Simulation summary

crystal, case, theory, remark, ¹¹⁵In NMR quadrupolar coupling parameter C_Q [MHz]
a-InGaZnO4 (cooling rate 3 K/ps), "In atom (bonded to 6 O at 2.06 to 2.33 Å), quenched structure 4, no defects", LAK on r2SCAN geometries, "such values missed their lab check, which had only other elements; a learned potential made the glass; the sign means little, as η is near 1", -225